- thermal ALD Co from (C5H5)Co(CO)2 and HCOOH on Co(0001) substrates, doses: 10 Pa for 2 s then 100 Pa for 10 s, with 5 s purges: a mean-field microkinetic model on optB88-vdW//rev-vdW-DF2 (worse than guessing on published processes) (remark: this model missed its lab check; the model has no sink for the precursor's carbon, so any that stays limits growth) T_min of the ALD window (scan range 50–400 °C) 375 °C
- a free-standing (111) film of 5 cation layers cut from cubic (Fm-3m) ZrO2, with 1 HF taken up on each face per 45 Å² cell: r2SCAN+rVV10 (remark: not checked against measurements; the film left that phase as it relaxed, and what it became depends on the search) surface excess energy per unit area relative to the parent crystal and gaseous HF at 0 K, averaged over both sides 0.333 J m-2, energy above the monoclinic bulk (space group P21/c), with HF referenced to the free molecule at 0 K 231.0 meV per cation
- α-Al2O3 in R-3c, F on O's site next to Ge on Al's site, in its lowest form at each charge: DD-r2SCAN (remark: the pair may not be bound; not checked against measurements) trace of the relaxation volume tensor for q = +2, EF at the VBM 4.0 Å^3, defect relaxation volume in charge state +2 at EF = E_CBM 20.1 Å^3, dE_f/dε_∥ ((001) biaxial strain, tension positive, charge state +2, EF = E_VBM) 59 meV/%, dE_f/dε for uniaxial stress ∥ [100] (ε > 0 in tension, q = +2, EF = E_VBM, min. over orientations) -14 meV/%, strain coefficient of the formation energy (tension positive) for uniaxial loading along [100] with free lateral relaxation, most positive over orientations, charge +2, Fermi level at EV 44 meV/%
- gaseous ZrEtCl, name: chloro(ethyl)zirconium: G0W0@ωB97X-D3(BJ)//ωB97X-D3(BJ) (remark: not checked against measurements; a ground state's spin is unsure) ionization energy of occupied level 1, counted from the highest, degenerate levels grouped 6.5 eV, ionization energy of occupied level 2, counted from the highest, degenerate levels grouped 6.8 eV, ionization energy of occupied level 3, counted from the highest, degenerate levels grouped 9.1 eV, ionization energy of occupied level 4, counted from the highest, degenerate levels grouped 11.3 eV, ionization energy of occupied level 5, counted from the highest, degenerate levels grouped 12.0 eV, ionization energy of occupied level 6, counted from the highest, degenerate levels grouped 13.0 eV
- aqueous [Cu(C6H6NO6)(H2O)2]⁻, octahedral, doublet, ligand bound by 1 amine N and 3 carboxyl O; ligand, in any protonation state: nitrilotriacetate: ωB97M-V/SMD//B3LYP-D4 with no outer waters HOMO energy -9.424 eV, orbital energy of the possibly diffuse LUMO -0.147 eV, gas-to-solution transfer energy (continuum solvent model) -366.2 kJ/mol, dipole moment (origin at the center of mass) 12.20 D
- the first intermediate in the aqueous cleavage of the Si-O bond of Si(NH2)3-OSiH3 (a cluster model of silicon oxynitride) by F⁻ with NH4⁺, 3 further explicit waters, etchant at 1 mol/L, its parts already together, associative path; at this point: adduct: ωB97M-V/SMD//B3LYP-D4 Wiberg bond index of the Si–O bond to the leaving group 0.55, intrinsic atomic orbital partial charge on the central silicon atom 1.76 e, IAO-derived partial atomic charge on the O being displaced -1.02 e
- monoclinic HfO2 in P21/c, Ti_Hf-N_i pair, charge 0, spin 1/2, about C1 symmetry, nucleus: O with 1 Ti at 1.94 Å and 2 Hf at 2.05 to 2.11 Å, 2.94 Å from the atom with the most spin: PBEsol on HSE06 geometries (remark: this charge is never the stable one) isotropic ¹⁷O hyperfine constant A_iso -5.33 MHz, axial component of the ¹⁷O hyperfine tensor, (A∥ − A_iso)/2 -3.91 MHz, Voronoi spin population of the atom 0.023 electrons
- ZrO2:Y,H (antipolar Pbca, Y = 6.25% of cations, H = 3.12% of anions), 0 GPa, Zr30Y2O62H2 quasirandom supercell, single configuration: DFT-LDA (remark: not checked against measurements) pseudocubic short-axis length 4.999 angstrom, bpc (apc ≤ bpc ≤ cpc) 5.050 angstrom, length of the longest pseudocubic cell edge 5.218 angstrom
- As vacancy decorated with 2 F atoms in the interfacial region of Al2O3 on cation-terminated In0.5Ga0.5As(001), 2.0 Å into In0.5Ga0.5As from interface 1 (cation-terminated top (001) face of In0.5Ga0.5As, in contact with Al2O3): HISS (remark: one site in one model; includes a wider rearrangement of the stack; not checked against measurements) total energy gain from adding 2 free F atoms, charge state +1 throughout 9.35 eV, total energy gain from adding 2 free F atoms, charge state 0 throughout 8.81 eV, total energy gain from adding 2 free F atoms, charge state -1 throughout 8.89 eV, binding energy relative to 2 atomic F (positive if bound), EF = 0 at the In0.5Ga0.5As VBM 9.35 eV, energy to remove 2 F atoms to the free-atom limit, Fermi level at the In0.5Ga0.5As midgap 9.35 eV, binding energy vs. 2 free F atoms (bound if > 0), Fermi energy at the conduction-band minimum of In0.5Ga0.5As 9.33 eV
- amorphous In-Ga-Zn-O (In:Ga:Zn = 1:2:1), O atom (bonded to 2 Ga and 1 Zn; to 3 Ga and 1 Zn without the defect; 2.82 Å from the defect) at an O vacancy (charge 0; the missing O was bonded to 1 In and 2 Ga; nearest metals Ga at 1.5 Å, Ga at 1.6 Å, In at 2.3 Å, Zn at 2.9 Å and Zn at 2.9 Å): HSE06 on r2SCAN geometries (remark: such values missed their lab check; a learned potential made the glass) C_Q (e²qQ/h) of ¹⁷O 3.90 MHz
- gas-phase abstraction Mo((CH3)3CN)2Cl2 + CH3 → Mo((CH3)3CN)2Cl + CH3Cl: PBE0-D3(BJ)//ωB97X-D3(BJ) (remark: the same calculation in ωB97M-V missed its lab check on activation energies) ΔH‡ (298 K, doublet path, vs. separated reactants) 71.7 kJ/mol
- wurtzite AlN in P63mc, Mo_Al defect, charge 0, spin 1/2, about Cs symmetry, nucleus: Al with 4 N at 1.88 to 1.89 Å, 3.13 Å from the atom with the most spin, mean of 2 alike: DD-PBE0 on HSE06 geometries (remark: the ground state is unsure; the isotropic part lacks core polarization) ²⁷Al isotropic hyperfine coupling constant 16.8 MHz, ²⁷Al anisotropic hyperfine constant b (A∥ = a + 2b) 1.58 MHz